Simulation summary

When Ga2B2N3As (P-6m2) is calculated with rev-vdW-DF2, the hole effective mass mh* harmonically averaged over directions is 0.183 m_e.